Calculations on β-tin (biaxial ε$_{∥}$ = +1.5%, (001) plane) with SevenNet-0 (machine-learned potential) (remark: without LO-TO splitting) yield an ω$_{max}$(Γ) of 77 1/cm. As measured, Sn (β-Sn, I41/amd) has a highest zone-centre phonon of 126.6 cm⁻¹ (Γ5 mode, zero-pressure value of fit to pressure data, Raman spectroscopy).